Formula; Space group; Case; Theory; Remark; Result
LuCoH3; Cmcm; (100) surface, 5.3 Å film; r²SCAN; -; "DOS near E_F (about ±0.2 eV) 0.189 states/eV per atom; highest spin magnetic moment among all atomic sites 1.332 μB"
monoclinic CrRh3As4; Pm; -; PET-OMat-S (machine-learned potential); -; atomic volume 15.7 Å3/atom
4H-carborundum; -; substitutional P impurity at the C site (site 2 of 2), 1-in-16 replacement; r²SCAN; -; "unit-cell parameter a 3.114 Å; cell parameter along the c axis 10.21 Å; average distance from the dopant site to its 4 nearest neighbors 2.169 Å; relative variation of the volume per atom 3.845 %"
trigonal ZrHf2S2Se4; P3m1; neutral Zr antisite on the Hf site (next to 3 S and 3 Se), 36-atom simulation cell; HSE06@PBE; -; "computed largest E_g near the Fermi energy 1.227 eV; computed ε(lowest unoccupied) − ε(highest occupied) 1.227 eV"
Pt2TiHfSe8; -; 2D slab; rMS-RPBEl; doubtful; electron affinity (EA) 4.25 eV
trigonal Cd9Se3Te5S; P3; two widely spaced dopants; SCAN; doubtful: it includes the strain energy of another functional's geometry; pair interaction energy (negative = attractive) -0.009 eV
monoclinic Bi7SbS12; Pm; -; PBEsol+D3(BJ); -; directionally averaged hole effective mass (harmonic mean) 2.987 m₀
anticotunnite dilithium oxide(001) surface; -; d_slab = 8.7 Å; EV93; -; electron affinity (EA) 1.16 eV
tetragonal Rb2N3I; P4/mbm; -; r²SCAN0; -; "computed largest E_g near the Fermi energy 6.292 eV; computed ε(lowest unoccupied) − ε(highest occupied) 6.292 eV"
La2Ag2SiSn; P3m1; -; r²SCAN; doubtful: it includes the strain energy of another functional's geometry; formation energy per atom -0.64 eV atom⁻¹
CaMgCu; P21/c; -; LDA; -; DOS near E_F (about ±0.4 eV) 0.557 states/eV per atom
cubic Mo5Ta3; Im-3m; -; r²SCAN; -; atomic volume 16.4 Å3/atom
Ag6SiSO8; I41/amd; Hg substituting for Ag (5-fold site), 1 in 12; HSE06; -; "computed largest E_g near the Fermi energy 0.521 eV; computed ε(lowest unoccupied) − ε(highest occupied) 0.000 eV"
monoclinic ZrSc5N6(010) surface; C2/m; d_slab = 14.3 Å; rMS-RPBEl; -; DOS near E_F (about ±0.2 eV) 0.147 states/eV per atom
monoclinic HfCu2S3; P2_1/m; -; PBEsol; -; formation energy per atom -0.92 eV atom⁻¹
TaZr2S6; -; neutral Ta antisite on the Zr site in a sheet, 27-atom simulation cell; PBEsol; doubtful: this method may have relaxed the cell to another structure than the given one; work function 5.27 eV